compound	symmetry	method	bulk modulus B [GPa]
Al₈As₇N	F4̄3m, No. 216	r²SCAN	81
Al₂CuTh	Cmcm, No. 63	r²SCAN	104
AuSrAs	P6₃/mmc, No. 194	r2SCAN+rVV10	67
VCr3Ga2C2	P3m1	r²SCAN	159
PbCaSe₂	R3̄m, No. 166	r2SCAN+rVV10	54
NiNaIO₆	P312, No. 149	r2SCAN+U+rVV10	76
In₄PdLa	Cmcm, No. 63	r2SCAN+rVV10	75
ZnMnTe2	R3m	r2SCAN+rVV10	47
Ruddlesden-Popper CoSr₂O₄	-	r²SCAN	130
TiMnSe₄	P2/m, No. 10	r2SCAN+rVV10	35
OsReTa₂	Fm3̄m, No. 225	r²SCAN	305
hexavanadium tridecaoxide	C2/m, No. 12	r²SCAN	184
HfMnAs	Pnma	r2SCAN+rVV10	140
monoclinic titanium monoxide	-	r²SCAN	207
Ti4CO	I41md	r²SCAN	196
BiNb3O9	P21/m	r²SCAN	117